Computed values

Formula, Symmetry, Theory, Remark, E_f [eV per atom]
SnY4La4Ge3S2, "Amm2, No. 38", r2SCAN, -, -1.12
AlNi8, "I4/mmm, No. 139", MACE-MPA-0 (machine-learned potential), -, -0.17
CuBaAsF, "P4/nmm, No. 129", r2SCAN+D3(BJ)-ATM, -, -1.96
Sn4N5, "C2/m, No. 12", SevenNet-l3i5 (machine-learned potential), -, 0.35
C4Br2F6Te, C2/c, r2SCAN+D4, -, -0.88
Ca3Ag3AsP2, P-6, MS2, -, -0.77
Fe5W, "P-62m, No. 189", optB88-vdW, doubtful: it includes the strain energy of another functional's geometry, 0.05
PdCo4Mn3, "P-4m2, No. 115", r2SCAN, doubtful, -0.05